At the GGA-PBE level, Ba2ScTaO6 (P4/mmm, #123) (biaxial ε_∥ = -3.6%, (001) plane) (remark: doubtful) shows a hole mass (harmonic mean over directions) of 1.587 m_e.

At the LDA level, ZrGe3O8 (Cmmm, #65) shows a shear modulus (Hill average) of 120.7 GPa, a Young's modulus (Hill average) of 309.8 GPa, a Poisson's ratio (Hill average) of 0.283, a longitudinal speed of sound in a polycrystal of 8.124 km/s and a transverse speed of sound in a polycrystal of 4.467 km/s.

At the GGA-PBE level, a sheet of HfSeTe (remark: without LO-TO splitting) shows a top optical phonon of 204 cm⁻¹.

At the GGA-PBEsol level, Si6O (P-31c) shows a density of states within about 0.4 eV of the Fermi level of 0.382 states/eV per atom.

At the GGA-PBEsol level, Os3Ga (Fm-3m, #225) shows a density of 18.84 g/cm³, a mean distance to the nearest neighbour of 2.636 Å, a lattice constant a of 6.089 Å and a mean distance from the Os site to its 8 nearest neighbours of 2.636 Å.

According to r²SCAN, LiV2O5 (Pmmn, #59) has an energy of formation of -2.57 eV per atom.

At the MACE-MPA-0 (machine-learned potential) level, β-Ga2O3 (C2/m) shows an energy relative to the R-3c structure of -28.20 meV/atom.

According to GGA-PBE, LaTi2BiO6 (R32, #155) has a density of states within about 0.2 eV of the Fermi level of 0.454 states/eV per atom.

According to SevenNet-0 (machine-learned potential), Sr2TiNbO6 (P4/mmm) (+1% biaxial strain in the (001) plane) has a volume of 13.2 Å³ per atom.

According to EAM (force field), CoPtCu (I4mm) has a volume of 12.3 Å³ per atom.

At the GGA-PBE level, Pb3ZrTi2O9 (P-3m1, #164) shows an energy of formation of -2.36 eV per atom.

According to r²SCAN, ordered Sn0.5Ge0.5Te (R-3m, #166) (+1.6% biaxial (0001) strain at constant perpendicular cell length) has an energy relative to the unstrained cell of 4.767 meV/atom and a mean in-plane stress, positive in tension of 1.664 GPa.

According to GGA-PBEsol, NiPdGeSi (Pm, #6) has a shortest distance from Ni to its first shell of neighbours of 2.377 Å and a longest distance from Ni to its first shell of neighbours of 2.867 Å.

According to rSCAN, BiSi3 (Im-3m, #229) has a density of states within about 0.2 eV of the Fermi level of 0.529 states/eV per atom.

At the r²SCAN level, NbW2Mo (Pm) (at 6 GPa) shows a lattice constant a of 2.744 Å, a lattice constant b of 4.481 Å, a lattice constant c of 5.272 Å, a density of 14.47 g/cm³, a mean distance to the nearest neighbour of 2.738 Å and a shortest distance from Mo to its first shell of neighbours of 2.737 Å.

At the PBE+D3(BJ) level, In3GaSe3S (P3m1) shows a lattice constant a of 3.918 Å, a lattice constant c of 16.40 Å, a density of 5.203 g/cm³, a mean distance to the nearest neighbour of 2.581 Å, a shortest distance from Ga to its first shell of neighbours of 2.527 Å and a longest distance from Ga to its first shell of neighbours of 2.617 Å.

At the GGA-PBE level, Hf4TiC5 (R-3m) shows a density of states within about 0.2 eV of the Fermi level of 0.148 states/eV per atom.

At the GGA-PBEsol level, ordered ScGa0.5Al0.5O3 (R3, #146) (remark: without LO-TO splitting) shows a top optical phonon of 664 cm⁻¹.

At the rev-vdW-DF2 level, ordered Ta1.5Nb1.5CB2 (P-3m1, #164) shows a density of states within about 0.4 eV of the Fermi level of 0.323 states/eV per atom.

At the LDA level, ordered In0.5Al0.5P0.5Sb0.5 (P3m1, #156) (biaxial ε_∥ = -2.4%, (10-10) plane) shows a computed band gap of 0.00 eV.

According to GW (G0W0@PBE), PbAlS2F (P4/mmm) has a computed smallest direct gap of 1.444 eV.

According to PBE+D3, Al4P2AsSb (P-42m) (-2.4% uniaxial strain along [110]) has an energy relative to the unstrained cell of 4.700 meV/atom and a uniaxial stress, positive in tension of -2.679 GPa.

According to r²SCAN, YIn2N3 (C2/c, #15) (biaxial ε_∥ = -4.5%, (001) plane) has a mean electron mass of 0.18 electron masses.

At the GGA-PBEsol level, InGa3Al2P2As4 (P1, #1) (under uniaxial strain of -2% in the [100] direction) shows a hole mass (harmonic mean over directions) of 0.182 m_e, an energy relative to the unstrained cell of 3.067 meV/atom and a uniaxial stress, positive in tension of -2.154 GPa.

At the PBE+D3(BJ) level, MoSeS (C2/m) (+2% biaxial strain in the (100) plane) shows a lattice constant a of 25.34 Å, a lattice constant b of 3.277 Å, a lattice constant c of 5.662 Å, a density of 5.973 g/cm³, a mean distance to the nearest neighbour of 2.453 Å and a shortest distance from Mo to its first shell of neighbours of 2.409 Å.

According to GGA-PBEsol, LuPb2TaO6 (P4/mmm, #123) has a volume of 14.2 Å³ per atom.

According to PBE0@PBE, GeF2 (Pnma, #62) (biaxial ε_∥ = -1.5%, (010) plane) has a computed band gap of 6.02 eV.

According to PET-OMat-S (machine-learned potential), Sr2HfMnO6 (P4/mmm, #123) (remark: not the ground state) has a bulk modulus of 143 GPa.

At the GGA-PBE level, Ba2CdB6O12 (R-3, #148) shows an energy of formation of -2.51 eV per atom.

According to PBE+D3, B3 AlP ([110]–[001] shear strain: +1.5%) (remark: doubtful: it includes the strain energy of another functional's geometry) has an energy relative to the unstrained cell of 0.913 meV/atom.

According to PET-MAD-S 1.6 (machine-learned potential), Ga2AlAs2Sb (Imm2) (+0.75% uniaxial strain along [100]) has an energy relative to the unstrained cell of 0.443 meV/atom and a uniaxial stress, positive in tension of 0.735 GPa.

At the PET-OMat-S (machine-learned potential) level, ordered In0.5Al0.5GaS3 (Cm, #8) (uniaxial strain ∥ [010]: +1.5%, transverse dimensions constant) shows an energy relative to the unstrained cell of 2.000 meV/atom and a uniaxial stress, positive in tension of 2.014 GPa.